Simulation summary

At the level of a mean-field microkinetic model on optB88-vdW//rev-vdW-DF2 (worse than guessing on published processes), thermal ALD of Mo5Si3 on Si-terminated Mo5Si3(110) from MoH2Cp2, then SiHCl3, then H2 (doses: 10 Pa for 2 s then 100 Pa for 10 s then 100 Pa for 10 s, with 5 s purges) (remark: this model missed its lab check; the model has no sink for the precursor's carbon, so any that stays limits growth; some by-products' volatility is assumed; no growth of Mo5Si3; that may be false, as this functional puts deposition too far uphill) shows a net number of Mo atoms deposited per unit area per cycle at 100 °C of 0.00 atoms/nm² and a net number of Si atoms deposited per unit area per cycle at 100 °C of 0.00 atoms/nm².
According to a mean-field microkinetic model on r2SCAN+rVV10//rev-vdW-DF2 (worse than guessing on published processes), MoSi₂ thermal ALD using MoF₅ as the first precursor and Si₃H₈ as the second, on the Mo/Si-terminated tetragonal MoSi₂(110) substrate (doses: 10 Pa for 2 s then 100 Pa for 10 s, with 5 s purges) (remark: this model missed its lab check; growth from the precursor alone may be false; some by-products' volatility is assumed; self-limited growth; the outcome rests on a by-product's vapour pressure, which is very unsure) has a net number of Mo atoms deposited per unit area per cycle at 200 °C of 4.6 atoms/nm² and a net number of Si atoms deposited per unit area per cycle at 200 °C of 9.2 atoms/nm².
At the level of a mean-field microkinetic model on optB88-vdW//rev-vdW-DF2 (worse than guessing on published processes), thermal ALD of Mo on Mo(111) from MoO2Cl2, then HCOOH (doses: 10 Pa for 2 s then 100 Pa for 10 s, with 5 s purges) (remark: this model missed its lab check; a real surface may go on oxidising; no growth of Mo, with solid MoO2 favoured; that may be false, as this functional puts deposition too far uphill) shows a net number of Mo atoms deposited per unit area per cycle at 100 °C of 0.00 atoms/nm², a net number of Mo atoms deposited per unit area per cycle at 200 °C of 0.064 atoms/nm² and a net number of Mo atoms deposited per unit area per cycle at 400 °C of 0.00 atoms/nm².